In the lab, CaIn2S4 (Fd-3m) shows a band gap of 1.98 eV. With PBEsol0, we obtain for calcium indium sulfide [I422, tetragonal] a calculated electronic band gap of 3.64 eV.

With HSE, we obtain for ordered Cd₀.₅Mg₀.₅S₀.₅Te₀.₅ [I4̄m2, tetragonal] a calculated electronic band gap of 0.00 eV.

Calculations on ordered Ga₀.₅Al₀.₅P₀.₅As₀.₅ [Pmm2, orthorhombic] with GW (G0W0@HSE06) yield a calculated electronic band gap of 2.18 eV.

Calculations on BaZrPd2Sb2 [P-3m1] with MS-PBEl yield a calculated electronic band gap of 0.00 eV.

Calculations on C₅H₁₀CdN₄O₄S₂ [P2₁2₁2₁, orthorhombic] (at a pressure of 6 GPa) with rVV10 yield a calculated electronic band gap of 3.64 eV.

With GGA-PBEsol, we obtain for Ti4ZrFe5 [P4/mmm] a calculated electronic band gap of 0.00 eV.

Calculations on RuCuAl₄ [C2/m, monoclinic] with rVV10 yield a calculated electronic band gap of 0.00 eV.

Calculations on LaZrPd₆ [P4/mmm, tetragonal] ([100] axis strained uniaxially by +1.5%) with HSE12s yield a calculated electronic band gap of 0.00 eV.

Experiment gives TaSe2 (2H, P63/mmc) a band gap of 0 eV (a metal, no gap). With vdW-DF2, we obtain for tantalum diselenide [R3̄m, rhombohedral] a calculated electronic band gap of 0.00 eV.

With HSE, we obtain for CaScS2 [R-3m] a calculated electronic band gap of 0.00 eV.

With r²SCAN, we obtain for ordered BaCaZnAs₀.₅P₀.₅Bi [Cm, monoclinic] (at a pressure of 6 GPa) a calculated electronic band gap of 0.33 eV.

With r²SCAN, we obtain for a two-dimensional crystal of CdSn₅O₆ (in-plane strain: -0.8%, biaxial) a calculated electronic band gap of 1.68 eV.